Calculated properties

an adatom of F on free-standing monolayer WS2 (2H) under 2% biaxial compression was studied in DFT-HSE06 (remark: not checked against measurements), where its uncharged-defect formation energy (μ from F2 gas) equals -0.16 eV.